crystal & system & method & remark & result \\
\hline
V_O in a-In-Ga-O (In:Ga = 1:1) & model 7 (180 atoms/cell) & HISS & a learned potential made the glass; not checked against measurements; corrected for the glass's own relaxation & E$_{C}$ − ε(+2/0) with each charge state at its lowest-energy site 0.07 eV \\
O$_{2}$ as a molecular interstitial in an amorphous InGaZnO$_{4}$ matrix & site by a void, relaxed structure for q = 0: triplet O$_{2}$, zero metal coordination on each O & HISS & a learned potential made the glass; not checked against measurements, and a related check on crystals missed; one site in one model; includes a lasting rearrangement of the glass & (0/2−) charge transition level below the CBM 1.01 eV; (0/−) charge transition level below the CBM 1.43 eV \\